HfVCAs in P-3m1 was studied in r2SCAN, where its PDOS(EF) of hafnium 5d orbitals per eV per atom of Hf equals 0.31, its PDOS(EF) of vanadium 3d orbitals per eV per atom of V equals 0.51, its PDOS(EF) of carbon 2p orbitals per eV per atom of C equals 0.044, its PDOS(EF) of arsenic 4s orbitals per eV per atom of As equals 0.009 and its PDOS(EF) of arsenic 4p orbitals per eV per atom of As equals 0.089.
rubidium triborate (RbB3O5) in No. 19 was studied in r2SCAN, where its electron occupation of the 4p subshell per rubidium atom equals 6.0, its centroid of the occupied Rb 4p PDOS (E_VBM = 0) equals -8.40 eV, its electron occupation of the 2p subshell per boron atom equals 1.1, its centroid of the occupied B 2p PDOS (E_VBM = 0) equals -4.74 eV, its electron occupation of the 2p subshell per oxygen atom equals 4.9 and its centroid of the occupied O 2p PDOS (E_VBM = 0) equals -2.70 eV.